DFT results

- yttrium arsenate (P2_1/c): r²SCAN m*_DOS (electrons) 0.50 mₑ, Nc at 300 K 8.8e+18 per cm³, energy of the next conduction band above the lowest one 0.86 eV, effective mass (holes) 12 mₑ, density of states effective mass of holes 14 mₑ, effective density of states in the valence band at 300 K 1.3e+21 per cm³